Computed values

Q: What does r2SCAN meta-GGA give for Sr5Mg18Si13 [P-62m]?
A: The ρλ along the worst axis is 827 ×10⁻¹⁶ Ω m².

Q: What does r2SCAN meta-GGA give for Zr5Mn4Pd [P4/mmm]?
A: The ρλ along the worst axis is 62.9 ×10⁻¹⁶ Ω m².

Q: What does r2SCAN+rVV10 give for La3Bi2Sb [Immm]?
A: The ρλ along the worst axis is 215 ×10⁻¹⁶ Ω m².

Task: estimate the r2SCAN meta-GGA result for Pd2Cu2Au5 [P-1].
Answer: ρλ along the worst axis 14.7 ×10⁻¹⁶ Ω m²

Task: estimate the r2SCAN meta-GGA result for Nb3V2Si3 [P63/mcm].
Answer: ρλ along the worst axis 29.7 ×10⁻¹⁶ Ω m²

Task: estimate the r2SCAN meta-GGA result for hcp Tb [P63/mmc].
Answer: ρλ along the worst axis 17.5 ×10⁻¹⁶ Ω m²

Task: estimate the r2SCAN meta-GGA result for YCo2Ge4 [Pnma].
Answer: ρλ along the worst axis 108 ×10⁻¹⁶ Ω m²

Q: What does r2SCAN meta-GGA give for Sr2PtIn6 [P-3m1]?
A: The ρλ along the worst axis is 18.7 ×10⁻¹⁶ Ω m².

Task: estimate the r2SCAN meta-GGA result for TaVW [Imma].
Answer: ρλ along the worst axis 15.6 ×10⁻¹⁶ Ω m²

Task: estimate the r2SCAN meta-GGA result for La2Pt3SnGe4 [P-4m2].
Answer: ρλ along the worst axis 57.8 ×10⁻¹⁶ Ω m²

Q: What does r2SCAN meta-GGA give for La5Ru2 [C2/c]?
A: The ρλ along the worst axis is 34.4 ×10⁻¹⁶ Ω m².

Q: What does r2SCAN+rVV10 give for Ba6PS4 [Cmcm]?
A: The ρλ along the worst axis is 322 ×10⁻¹⁶ Ω m² and the current spin polarization is 9 %.